{"compound": "Y8RuGa2", "space_group": "C2/m", "method": "DFT (r2SCAN)", "electrons outside the atoms per formula unit": 0.17}